Computed values

In the lab, Co2FeSi (Fm-3m) shows a saturation moment per atom of 1.49 μB (bulk). At the OFR2 level, Co2FeSi (Fm-3m) shows a net magnetization of 1.42 μB/atom.